Calculated properties

CoNi5Pt2 in I4/mmm, #139 by r²SCAN → enthalpy of formation 0.0 eV per atom
CoIr6Ga5 in Immm, #71 by r²SCAN → enthalpy of formation -0.4 eV per atom
NaPu(HF2)2F2 in P21/c by r2SCAN+U → enthalpy of formation -2.9 eV per atom
C10H4N4S2 in P2_1/c, #14 by r2SCAN+rVV10 → enthalpy of formation 0.1 eV per atom